Computed values

## wurtzite ZnO (P6_3mc), Li(Zn)-Ag(Zn) complex, charge -1, spin 1/2, about Cs symmetry, nucleus: Zn with 4 O at 1.94 to 1.99 Å, 3.0 Å from the atom with the most spin, mean of 2 alike
PBEsol on HSE06 geometries results
C_Q(⁶⁷Zn): -9.26 MHz
spin-up minus spin-down electron count in the atom's Voronoi cell: 0.009 electrons

## alpha-Al2O3, Zn(Al)-Zn(Al) complex, charge -1, spin 1/2, about C1 symmetry, nucleus: Zn with 6 O at 1.93 to 2.16 Å, part of the defect, 1.96 Å from the atom with the most spin
DD-PBE0 on HSE06 geometries results
remark: HSE06, which gave the structure, may spread the hole too far
C_Q(⁶⁷Zn): 16.0 MHz
spin-up minus spin-down electron count in the atom's Voronoi cell: 0.034 electrons

## bixbyite In2O3, Zn(In)-Ti(In) complex, charge +1, spin 1/2, on the In site with 6 O at a mean 2.19 Å and the In site with 6 O at a mean 2.19 Å, about C1 symmetry, nucleus: Zn with 4 O at 1.98 to 2.13 Å, part of the defect, 2.68 Å from the atom with the most spin
DD-PBE0 on HSE06 geometries results
remark: a lower, rearranged state exists
C_Q(⁶⁷Zn): -9.16 MHz
spin-up minus spin-down electron count in the atom's Voronoi cell: 0.001 electrons

## diamond cubic Si, Cr(i)-Zn(Si) complex, charge +1, spin 3/2, about C3v symmetry, nucleus: Zn with 4 Si at 2.28 to 2.55 Å and 1 Cr at 2.45 Å, part of the defect, 2.45 Å from the atom with the most spin
HSE06 hybrid DFT results
remark: may be spin-contaminated
C_Q(⁶⁷Zn): -50.4 MHz
EFG asymmetry parameter η: 0.00
spin-up minus spin-down electron count in the atom's Voronoi cell: -0.141 electrons
local s-channel spin population (PAW-sphere projection): -0.002 electrons
integrated p spin density inside the atomic PAW sphere: -0.071 electrons
d-orbital spin population in the atom's PAW sphere: 0.001 electrons